DFT results

Calculations on Zn2GaSbN4 [Pna21] with r2SCAN+rVV10 yield a density of 6.37 g/cm³. With r2SCAN+rVV10, we obtain for Fe2PdSe3 [Cmme] a volume of 20.7 Å³ per atom. With r2SCAN, we obtain for Sr4TaP [P-3m1] a volume of 44.1 Å³ per atom. With r2SCAN+U, we obtain for CoRh3O6 [R-3m] a volume of 10.8 Å³ per atom.